{"formula": "Sn4GeS3Te2", "sg": "R3m, no. 160", "xc": "PET-OMAD-S (machine-learned potential)", "min. optical phonon freq. at Γ (imag. as negative) [cm^-1]": -71.23}
{"formula": "ordered MnS0.5Se0.5", "sg": "P3m1, no. 156", "xc": "BLYP", "remark": "not the ground state", "computed band gap [eV]": 0.17}
{"formula": "Nb2TaAsO10", "sg": "Pm, no. 6", "case": "at a pressure of 2.5 GPa", "xc": "GGA-PBE", "lattice constant a [Å]": 4.887, "lattice parameter b [Å]": 3.426, "c lattice constant [Å]": 12.29, "mass per unit volume [g/cm3]": 4.859, "⟨d_NN⟩ [Å]": 1.836, "min. O–1NN distance [Å]": 1.712}
{"formula": "ordered WS0.5Se1.5", "sg": "P-3m1, no. 164", "case": "P-3m1-ordered, unlike-pair fraction 5%", "xc": "PBE+D3(BJ)", "volume [Å3/atom]": 19.2}
{"formula": "PbAl2O4", "sg": "Ama2", "xc": "GGA-PBEsol", "remark": "doubtful", "directional harmonic mean hole mass ⟨1/m_h*⟩⁻¹ [m_0]": 1.691}
{"formula": "Co7Ru", "sg": "Cmm2, no. 35", "xc": "GGA-PBE", "volume [Å3/atom]": 11.2}
{"formula": "NbWMo5", "sg": "Fmm2", "xc": "AM05", "D(E) averaged from about 0.2 eV below to about 0.2 eV above E_F [states/eV per atom]": 0.518}
{"formula": "VW3S7Se", "sg": "P3m1, no. 156", "case": "+2.4% isotropic strain within the (0001) plane", "xc": "DFT-LDA", "net magnetization [Bohr magnetons per atom]": 0.01}
{"formula": "CdHgSTe", "sg": "P3m1", "xc": "PBEsol+D3", "remark": "without LO-TO splitting", "highest optical phonon frequency at Γ [cm^-1]": 278}
{"formula": "ordered Ge0.25Si0.75", "sg": "Pmc2_1, no. 26", "case": "shear strain of +2.25% between the [001] and [100] directions", "xc": "GFN1-xTB (tight binding)", "min. optical phonon freq. at Γ (imag. as negative) [cm^-1]": 64.51}
{"formula": "ordered Ge0.5Si0.5O2", "sg": "P2_1, no. 4", "case": "at a pressure of 8 GPa", "xc": "r2SCAN meta-GGA", "electron effective mass m* [m_0]": 0.49}
{"formula": "Pd4EuC4", "sg": "P4_2/nmc, no. 137", "xc": "PBE+U", "maximum local spin moment [μ_B]": 6.680}
{"formula": "Y2GeO5 (yttrium oxyorthogermanate)", "sg": "C2/c, no. 15", "xc": "HSE06@PBE", "computed minimum direct band gap [eV]": 5.912}
{"formula": "GaInPAs", "sg": "Pmm2, no. 25", "xc": "PBEsol+D3(BJ)", "computed minimum direct band gap [eV]": 0.292}
{"formula": "Co4MoZr", "sg": "F-43m, no. 216", "xc": "GGA-PBEsol", "mass per unit volume [g/cm3]": 9.429, "⟨d_NN⟩ [Å]": 2.497, "lattice constant a [Å]": 6.679, "mean Zr-site bond distance (CN = 16) [Å]": 2.800}
{"formula": "Hf5C2N3", "sg": "R-3m, no. 166", "case": "+2.4% isotropic strain within the (0001) plane", "xc": "optB88-vdW", "D(E) averaged from about 0.2 eV below to about 0.2 eV above E_F [states/eV per atom]": 0.234}